DFT (r2SCAN) predicts that a Zn atom (bonded to 4 O; 3.56 Å from the defect) at an O vacancy holding one H (charge +1; as H on metal; the missing O was bonded to 2 Ga and 1 Zn; nearest metals Ga at 1.7 Å, Zn at 2.9 Å, Ga at 3.0 Å, Zn at 3.4 Å and Zn at 3.4 Å) in amorphous Ga-Zn mixed oxide with a molar Ga-to-Zn ratio of 1:2 (remark: not checked against measurements; a learned potential made the glass; without the cell's charged background, about 0.2 eV higher per unit of positive charge; with the core hole its sign may differ) has an initial-state Zn 1s core-level binding energy shift relative to the Zn average in the defect-free film of 0.22 eV and a Zn 1s BE shift (initial state only, same atom, defective minus pristine) of -0.15 eV.
DFT (r2SCAN) predicts that a Zn atom (neighbours O at 1.87, 2.00 and 2.12 Å; H at 1.64 Å; nearest metal Ga at 2.95 Å; 1.64 Å from the defect) at interstitial H (charge -1; as H on metal; nearest metals Zn at 1.6 Å, In at 2.1 Å, Ga at 2.3 Å, Ga at 2.9 Å and Ga at 3.0 Å) in amorphous InGaZnO4 (cooled at 270 K/ps) (remark: not checked against measurements; a learned potential made the glass; usually not the lowest form at this charge; without the cell's charged background, about 0.2 eV higher per unit of positive charge; with the core hole its sign may differ) has an initial-state Zn 1s core-level binding energy shift relative to the Zn average in the defect-free film of 0.41 eV and a Zn 1s BE shift (initial state only, same atom, defective minus pristine) of -0.22 eV.
DFT (r2SCAN) gives a Zn atom (bonded to 4 O; 2.46 Å from the defect) at interstitial H (charge -1; as a hydroxyl; nearest metals In at 2.3 Å, Zn at 2.4 Å, Zn at 2.5 Å, Zn at 2.5 Å and Zn at 2.6 Å) in amorphous In-Zn mixed oxide with a molar In-to-Zn ratio of 1:5 (remark: not checked against measurements; a learned potential made the glass; metals trap two of the electrons, and in HSE06 such forms are almost never as stable as charge +1; without the cell's charged background, about 0.2 eV higher per unit of positive charge; with the core hole its sign may differ) an initial-state Zn 1s core-level binding energy shift relative to the Zn average in the defect-free film of 0.19 eV and a Zn 1s BE shift (initial state only, same atom, defective minus pristine) of 0.12 eV.
DFT (r2SCAN) predicts that a Zn atom (bonded to 4 O; 3.38 Å from the defect) at an O vacancy (charge +2; the missing O was bonded to 1 In, 1 Ga and 1 Zn; nearest metals In at 2.2 Å, Zn at 2.3 Å, Ga at 2.8 Å, Zn at 3.1 Å and Zn at 3.4 Å) in amorphous multicomponent oxide with In, Ga and Zn cations in a mole ratio of 1:1:4 (remark: not checked against measurements; a learned potential made the glass; without the cell's charged background, about 0.2 eV higher per unit of positive charge; with the core hole its sign may differ) has an initial-state Zn 1s core-level binding energy shift relative to the Zn average in the defect-free film of -0.15 eV and a Zn 1s BE shift (initial state only, same atom, defective minus pristine) of -0.20 eV.
DFT (r2SCAN) predicts that a Zn atom (bonded to 4 O; 2.65 Å from the defect) at interstitial H (charge -1; as H on metal; nearest metals Zn at 1.7 Å, Zn at 1.7 Å, Zn at 2.7 Å, In at 2.9 Å and Zn at 3.0 Å) in amorphous In-Ga-Zn oxide (In:Ga:Zn = 1:1:2) (remark: not checked against measurements; a learned potential made the glass; usually not the lowest form at this charge; without the cell's charged background, about 0.2 eV higher per unit of positive charge; with the core hole its sign may differ) has an initial-state Zn 1s core-level binding energy shift relative to the Zn average in the defect-free film of -0.08 eV and a Zn 1s BE shift (initial state only, same atom, defective minus pristine) of -0.02 eV.
DFT (r2SCAN) predicts that a Zn atom (bonded to 4 O; 2.35 Å from the defect) at interstitial H (charge -1; as a hydroxyl; nearest metals Zn at 2.4 Å, Zn at 2.4 Å, Zn at 2.6 Å, Zn at 2.7 Å and In at 2.7 Å) in amorphous multicomponent oxide with In, Ga and Zn cations in a mole ratio of 1:3:6 (remark: not checked against measurements; a learned potential made the glass; it may ionize in a larger cell; metals trap two of the electrons, and in HSE06 such forms are almost never as stable as charge +1; without the cell's charged background, about 0.2 eV higher per unit of positive charge; with the core hole its sign may differ) has an initial-state Zn 1s core-level binding energy shift relative to the Zn average in the defect-free film of -0.34 eV and a Zn 1s BE shift (initial state only, same atom, defective minus pristine) of 0.03 eV.
DFT (r2SCAN) predicts that a Zn atom (bonded to 4 O and 1 H; to 4 O without the defect; 1.93 Å from the defect) at interstitial H (charge -1; as H on metal; nearest metals In at 1.8 Å, Zn at 1.9 Å, In at 2.5 Å, In at 2.8 Å and Zn at 2.8 Å) in amorphous In-Zn oxide (In:Zn = 1:1) (remark: not checked against measurements; a learned potential made the glass; usually not the lowest form at this charge; without the cell's charged background, about 0.2 eV higher per unit of positive charge; with the core hole its sign may differ) has an initial-state Zn 1s core-level binding energy shift relative to the Zn average in the defect-free film of 0.08 eV and a Zn 1s BE shift (initial state only, same atom, defective minus pristine) of 0.13 eV.
DFT (r2SCAN) gives a Zn atom (bonded to 4 O; to 5 O without the defect; 2.30 Å from the defect) at an O vacancy holding two H (charge +2; as one H on metal and a hydroxyl; the missing O was bonded to 3 In and 1 Ga; nearest metals Ga at 1.8 Å, In at 2.3 Å, In at 2.5 Å, In at 2.5 Å and Ga at 3.6 Å) in amorphous multicomponent oxide with In, Ga and Zn cations in a mole ratio of 2:1:2 (remark: not checked against measurements; a learned potential made the glass; without the cell's charged background, about 0.2 eV higher per unit of positive charge; with the core hole its sign may differ) an initial-state Zn 1s core-level binding energy shift relative to the Zn average in the defect-free film of 0.39 eV and a Zn 1s BE shift (initial state only, same atom, defective minus pristine) of 0.43 eV.
DFT (r2SCAN) gives a Zn atom (bonded to 4 O; 3.78 Å from the defect) at an O vacancy holding two H (charge 0; as two H on metals; the missing O was bonded to 2 In and 1 Zn; nearest metals In at 2.1 Å, In at 2.1 Å, Zn at 2.2 Å, In at 3.2 Å and Zn at 3.2 Å) in amorphous multicomponent oxide with In, Ga and Zn cations in a mole ratio of 5:1:3 (remark: not checked against measurements; a learned potential made the glass; with the core hole its sign may differ) an initial-state Zn 1s core-level binding energy shift relative to the Zn average in the defect-free film of -0.34 eV and a Zn 1s BE shift (initial state only, same atom, defective minus pristine) of -0.01 eV.
DFT (r2SCAN) gives a Zn atom (bonded to 5 O; to 4 O without the defect; 3.57 Å from the defect) at an O vacancy (charge 0; the missing O was bonded to 2 In and 2 Zn; nearest metals Zn at 1.6 Å, In at 1.9 Å, In at 2.2 Å, Zn at 2.4 Å and In at 3.5 Å) in amorphous multicomponent oxide with In, Ga and Zn cations in a mole ratio of 2:1:1 (remark: not checked against measurements; a learned potential made the glass; with the core hole its sign may differ) an initial-state Zn 1s core-level binding energy shift relative to the Zn average in the defect-free film of 0.09 eV and a Zn 1s BE shift (initial state only, same atom, defective minus pristine) of 0.21 eV.
DFT (r2SCAN) predicts that a Zn atom (neighbours O at 1.85, 1.90 and 1.91 Å; nearest metal Zn at 3.04 Å; 2.46 Å from the defect) at an O vacancy (charge +2; the missing O was bonded to 2 In and 2 Zn; nearest metals In at 2.2 Å, Zn at 2.5 Å, Zn at 2.5 Å, In at 2.7 Å and In at 3.2 Å) in amorphous In-Zn oxide (In:Zn = 1:3) (remark: not checked against measurements; a learned potential made the glass; without the cell's charged background, about 0.2 eV higher per unit of positive charge; with the core hole its sign may differ) has an initial-state Zn 1s core-level binding energy shift relative to the Zn average in the defect-free film of 0.66 eV and a Zn 1s BE shift (initial state only, same atom, defective minus pristine) of 0.78 eV.
DFT (r2SCAN) gives a Zn atom (bonded to 4 O; 2.61 Å from the defect) at an O vacancy holding two H (charge 0; as two H on metals; the missing O was bonded to 2 In and 2 Ga; nearest metals Ga at 1.7 Å, Ga at 2.2 Å, In at 2.4 Å, In at 2.4 Å and Zn at 3.6 Å) in amorphous multicomponent oxide with In, Ga and Zn cations in a mole ratio of 4:2:3 (remark: not checked against measurements; a learned potential made the glass; with the core hole its sign may differ) an initial-state Zn 1s core-level binding energy shift relative to the Zn average in the defect-free film of 0.32 eV and a Zn 1s BE shift (initial state only, same atom, defective minus pristine) of -0.03 eV.